Computed values

1. H2O2 on θ = 0.25 ML O (fcc hollows, 2×2) on Ir(111), molecularly adsorbed at 0.98 per nm²: vdW-DF2 (remark: at best metastable, as a reacted form is lower in r2SCAN+rVV10) shortest bond from adsorbate O to surface Ir 2.35 angstrom
2. reduced-density amorphous InGaZnO4 (ρ = 5.53 g cm⁻³), Zn atom (bonded to 5 O; to 4 O without the defect; 3.99 Å from the defect) at an O vacancy (charge 0; the missing O was bonded to 3 In and 1 Ga; nearest metals In at 2.2 Å, Ga at 2.2 Å, In at 2.4 Å, In at 2.8 Å and In at 3.0 Å): LAK on r2SCAN geometries (remark: such values missed their lab check; a learned potential made the glass) ⁶⁷Zn NMR quadrupolar coupling parameter C_Q 21.0 MHz
3. β-Si3N4, Fe substitutional on Si, charge +1, spin 5/2, about Cs symmetry, nucleus: Si with 4 N at 1.71 to 1.76 Å, 3.23 Å from the atom with the most spin: r2SCAN on HSE06 geometries (remark: a state with opposed spins is lower; not HSE06's ground state; the isotropic part lacks core polarization) ²⁹Si a_iso 4.30 MHz, anisotropic ²⁹Si hyperfine constant b (A∥ = a + 2b) -0.36 MHz
4. amorphous oxide with a metal composition of In:Ga:Zn = 3:1:2, In atom (bonded to 6 O at 2.12 to 2.25 Å), quenched, defect-free, sample ID 5: r²SCAN (remark: such values missed their lab check, which had only other elements; a learned potential made the glass) ¹¹⁵In quadrupolar coupling constant C_Q -173 MHz, electric field gradient asymmetry parameter 0.76
5. ClF3/Si(111):H, with each top-layer Si bonded to a single H, molecularly adsorbed at 0.87 per nm²: RPBE-D3//r2SCAN+rVV10 (remark: not checked against measurements; at best metastable, as a reacted form is lower in r2SCAN+rVV10) adsorption energy (negative if bound) -0.31 eV
6. isolated cobalt adatom on an unsupported 2H-WSe2 monolayer: HSE06 (remark: such sites, shapes and spins missed their lab check) M_tot (spin only, q = +1) 2 μB, separation between the Co atom and its closest neighbour, Se, for q = +1 2.38 angstrom, height of the Co atom above the outermost atomic plane (q = +1) 1.31 angstrom, Bader charge on Co (q = +1) 0.59 e, M_tot (spin only, q = 0) 3 μB, separation between the Co atom and its closest neighbour, Se, for q = 0 2.45 angstrom
7. solid Ru(C5H4F)2 (C5H4F has SMILES Fc1cc[cH-]c1), molecular crystal, space group P21/c, 4 formula units per primitive cell, hypothetical packing copied from the Fe analogue: rev-vdW-DF2 average length of the Ru–C bonds 2.186 angstrom, shortest intermolecular d(F···H) 2.54 angstrom, shortest intermolecular d(C···H) 2.88 angstrom, nearest C–C distance between neighbouring molecules 3.46 angstrom, shortest intermolecular d(Ru···C) 4.11 angstrom
8. dissociative electron capture by gaseous Si(GeH3)F3 to give Si(GeH3)F2 + F⁻: PBE0-D3(BJ)//ωB97X-D3(BJ) (remark: not checked against measurements) thermochemical threshold Eth(0 K) 3.32 eV
9. freestanding (100)-oriented cubic Fm-3m HfO2 thin film with a thickness of 2 cation layers, both faces clean, not allowed to lower its symmetry: one-shot HSE06 on r2SCAN+rVV10 orbitals and geometries (remark: not checked against measurements) total energy of the corresponding bulk phase relative to the bulk m-phase (P21/c) 238.1 meV per cation
10. CoCp(CO)2 adsorbed on Ge(100)-(2×1), with one H on each dimer atom, molecularly adsorbed at 0.78 per nm²: r2SCAN+rVV10 surface deformation energy 0.00 eV, deformation energy of the adsorbate 0.00 eV, interaction term of the adsorption energy, with adsorbate and surface in their deformed geometries -0.46 eV, non-local dispersion part of the adsorption energy -0.34 eV
11. C2H6O7P2²⁻ in water, singlet, protonated at alcohol O and phosphoryl O ×2; ligand, in any protonation state: 1-hydroxyethane-1,1-diphosphonate: B3LYP-D4/C-PCM with no outer waters largest harmonic vibrational wave number ν̃ 3768 cm⁻¹
12. an isolated pair of neutral In and Tl atoms, lowest electronic state found, head-on collision, by centre-of-mass energy: scalar-relativistic ωB97M-V (remark: not checked against measurements) classical turning point at 300 eV 1.028 angstrom, classical turning point at 1000 eV 0.768 angstrom, classical turning point at 3000 eV 0.565 angstrom
13. HfO2 in the polar orthorhombic Pca2_1 structure doped with Sn at 3.12% of cation sites and containing uncompensated O vacancies at 1.56% of O sites, σ = 0, Hf31SnO63 SQS (one configuration), monodomain, direction 1 = longest axis, direction 3 = +P defined from the fluorite structure: r2SCAN+rVV10 (remark: not checked against measurements) piezoelectric constant e33 -1.31 C/m², piezoelectric constant e31 -1.64 C/m², piezoelectric constant e32 -1.56 C/m², piezoelectric constant e15 -0.27 C/m², piezoelectric constant e24 0.62 C/m²
14. t-phase Hf0.5Zr0.5O2 (space group P42/nmc) with 6.25 cation% Ce, +2% biaxial strain relative to the polar phase's (111) plane, lowest-energy orientation for this phase, one Hf15Zr15Ce2O64 SQS cell: r2SCAN+rVV10 (remark: this method missed its lab check; the tetragonal cell is distorted, and is tetragonal only on average) tr(ε^S)/3 (static, relative) 29.2, out-of-plane static permittivity at fixed strain, fourfold axis about 55° from the film normal 26.1, minimum principal value of the static relative permittivity tensor at fixed strain 19.6, intermediate principal static κ at fixed strain 30.4, highest principal component of the static clamped-strain permittivity 37.6
15. an isolated pair of neutral Mo atoms, lowest electronic state found, head-on collision, by centre-of-mass energy: scalar-relativistic r2SCAN (remark: not checked against measurements) classical turning point at 1 eV 1.644 angstrom, classical turning point at 3 eV 1.587 angstrom, classical turning point at 10 eV 1.474 angstrom, classical turning point at 30 eV 1.320 angstrom, classical turning point at 100 eV 1.108 angstrom, classical turning point at 300 eV 0.902 angstrom
16. Si2ON2 (space group Cmc21), interstitial Pd: r²SCAN (remark: this charge state isn't settled) Bader charge on Pd for defect charge state q = +2 0.74 e
17. amorphous In-Ga-Zn oxide (In:Ga:Zn = 2:1:2), Zn atom (bonded to 4 O; 2.79 Å from the defect) at interstitial H (charge -1; as a hydroxyl; nearest metals In at 2.6 Å, In at 2.6 Å, Zn at 2.7 Å, Zn at 2.8 Å and Zn at 3.0 Å): HSE06 on r2SCAN geometries (remark: such values missed their lab check; a learned potential made the glass; it may ionize in a larger cell; metals trap two of the electrons, and in HSE06 such forms are almost never as stable as charge +1; includes a lasting rearrangement of the glass) ⁶⁷Zn NMR quadrupolar coupling parameter C_Q 41.7 MHz
18. reaction Rh(EtCp)(CO)2* → Rh(cyclo[C(CHCH3)CHCHCHCH])(CO)2* + H* on Rh(111): harmonic transition-state theory on rev-vdW-DF2 (remark: this method missed its lab check on barriers; a ligand is bound by another atom than usual; it probably has a faster way to split) log10 of the reverse reaction rate per site in s⁻¹ at unit coverages and 300 °C 2.3
19. oxygen vacancy with 2 incorporated hydrogen atoms near the interface of amorphous HfO2 on amorphous InGa3Zn2O8, 2.0 angstroms inside the HfO2 (amorphous) from interface 1: HISS (remark: one site in one model; includes a wider rearrangement of the stack; a lower structure may be missing; the passivant doesn't stay bonded at the defect; not checked against measurements) E_bind(2 H) referenced to free atoms, positive for binding, at EF = EV of a-InGa3Zn2O8 12.43 eV, Eb relative to 2 free H atoms (positive if bound), EF at midgap of a-InGa3Zn2O8 8.62 eV, energy required to remove 2 H as free atoms, with EF at the CBM of amorphous InGa3Zn2O8 4.81 eV
20. 4H-SiC (space group No. 186), N substitutional on C complexed with O at an interstitial site, 4H polytype, charge state -1, point group Cs: PBEsol at r2SCAN's lattice (remark: further local modes may be missing) average distance between the defect O atom and 2 neighboring Si atoms 1.695 angstrom, average distance between the defect N atom and 2 neighboring Si atoms 1.780 angstrom
21. gaseous Zn(iBu), name: isobutylzinc: B2GP-PLYP-D3(BJ)//ωB97X-D3(BJ) (remark: not checked against measurements) vertical IP 6.85 eV, IE_ad 6.69 eV, VEA 0.62 eV, electron affinity E(optimized neutral) − E(optimized anion) 0.73 eV, anion VDE 0.82 eV
22. bare C54-TiSi2(001) slab, inhibitor layer of (dimethylamino)trimethylsilane (bound by SiMe3(NMe2) → SiC3H9* + C2H6N*), 1.57 nm² of surface per supercell: RPBE//r2SCAN+rVV10 (remark: r2SCAN+rVV10 missed its lab check on layers' densities and losses; its electronic state is in doubt; the slab has a lower form) reaction energy per molecule for raising the grafting density from 1.3 to 1.9 nm⁻² 2.21 eV
23. P-covered RhAl(110) surface with Al/Rh termination (atomic P adlayer), slab area 1.01 × 10⁻¹⁴ cm² per cell: rev-vdW-DF2 (remark: not checked against measurements) adsorbate formation energy averaged over the layer, 1.0 nm⁻², with chemical potentials set by PH3(g) and H2(g) -0.88 eV, adsorbate formation energy averaged over the layer, 4.0 nm⁻², with chemical potentials set by PH3(g) and H2(g) -0.96 eV, adsorbate formation energy averaged over the layer, 5.9 nm⁻², with chemical potentials set by PH3(g) and H2(g) -0.87 eV, adsorbate formation energy averaged over the layer, 7.9 nm⁻², with chemical potentials set by PH3(g) and H2(g) -0.86 eV, adsorbate formation energy averaged over the layer, 9.9 nm⁻², with chemical potentials set by PH3(g) and H2(g) -0.77 eV, adsorbate formation energy averaged over the layer, 11.9 nm⁻², with chemical potentials set by PH3(g) and H2(g) -0.73 eV
24. PH* + * → H* + P* on Mo(110), with * a surface site: RPBE//rev-vdW-DF2 (remark: not checked against measurements) energy change of the surface reaction, each species adsorbed on its own -0.71 eV
25. α-Al2O3 (space group No. 167), Ir at an interstitial site, net spin moment: 0 μB for charge +3, 1 μB for charge +2, metastable defect configuration for charge +2: HSE06 (remark: the same atoms are lower as another defect) mass-weighted structural difference ΔQ = (Σ mi ΔR_i²)^½ between charge states +3 and +2 2.03 amu^½ Å, peak atomic displacement for the +3/+2 charge-state pair 0.24 angstrom
26. Ru (0001), bare, tricarbonyl(trimethylenemethane)ruthenium adsorbed on a full inhibitor layer of acetic acid (bound by AcOH → C2H3O2* + ½ H2; 7.6 per nm²), less one molecule per cell,, 1.57 nm² of surface per supercell: r2SCAN+rVV10 (remark: the inhibitors move aside, over an unknown barrier) closest approach of the molecule's C to any inhibitor H atom 2.66 angstrom, z-position of the precursor Ru relative to the top heavy atom of the undisturbed layer 2.7 angstrom, adsorbate net charge from Bader analysis -0.02 e
27. interstitial O in amorphous In-Zn oxide (In:Zn = 1:1), mean over sites, Fermi level at the conduction band minimum, against ½O2: HISS (remark: a learned potential made the glass; not checked against measurements, and a related check on crystals missed) energy of formation for charge state 0 0.72 eV, energy of formation for charge state -2 -1.22 eV
28. a shorted capacitor of wurtzite Al0.67Sc0.33N (0001) between N-ended TaN(111) electrodes, 8 cation planes thick, ordered alloy with zigzag chains of the rarer cation, rock-salt TaN strained to fit the film, abrupt single-domain model: PBEsol on r2SCAN+rVV10 geometries (remark: not checked against measurements; the electrode is strained by up to 5.4%; an electrode reconstructed) out-of-plane electric field in the film (negative when opposite to the polarization) -0.4 MV/cm
29. alpha-quartz SiO2, P substitutional on Si complexed with F at an interstitial site, charge +1, spin 1/2, about C1 symmetry, nucleus: Si with 4 O at 1.62 to 1.88 Å and 1 F at 1.64 Å, 1.88 Å from the atom with the most spin: PBEsol on HSE06 geometries (remark: HSE06, which gave the structure, may spread the hole too far; the isotropic part lacks core polarization) ²⁹Si a_iso 16.8 MHz, anisotropic ²⁹Si hyperfine constant b (A∥ = a + 2b) -0.40 MHz
30. Cu (space group Fm-3m), Ag-O pair (Ag on Cu's site and interstitial O), 108-site supercell, 2.26 Å apart, sharing 4 host neighbours, O beside 5 Cu: r²SCAN change in relaxation volume upon pair formation 0.4 Å^3, largest shift in position of any host atom 0.35 angstrom, Ag Bader charge -0.03 e, closest Ag-Cu contact 2.52 angstrom, off-centre shift of silver relative to its lattice site 0.20 angstrom, O Bader charge -1.12 e
31. 2nd TS of Ga-N scission in GaN wet etching (etchant HF, water solvent, cluster model Ga(OH)2(H2O)-NH2), 3 further explicit waters, etchant at 1 mol/L, a path on which the metal first binds the new group; at this point: Ga-N breaks: B3LYP-D4/C-PCM gallium–nitrogen separation along the bond to the leaving group 3.053 angstrom, magnitude of the imaginary wavenumber 131 cm⁻¹
32. reaction of the WO3 model cluster WO2(OH)-OWO2OH with HF2⁻ and NH4⁺ in water that breaks the W–O bond, 1 M pre-complexed etchant, +3 explicit H2O, new metal-ligand bond forms first: ωB97M-V/C-PCM//B3LYP-D4 (remark: this method missed its lab check; includes the metal's uptake of water; the metal may hold too few waters; forms with a further bridge, which can be much lower, were left out) G_rel of the product complex (25 °C, reference: infinitely separated reactants) -43.8 kJ mol⁻¹